Within LDA, Re substituting for Si (site 1 of 2) in SiO2 [C2/c] (1 in 18) is found to have a total magnetization of the cell of 1 μ_B and a maximum local spin moment of 0.728 μ_B.